Simulation summary

Bi<sub>4</sub>TeS<sub>5</sub>, sheet
functional: PBE+rVV10L
remark: doubtful: it includes the strain energy of another functional's geometry
alloy formation energy referenced to the corresponding Bi<sub>2</sub>Te<sub>3</sub> and Bi<sub>2</sub>S<sub>3</sub> sheets: 49.01 meV/atom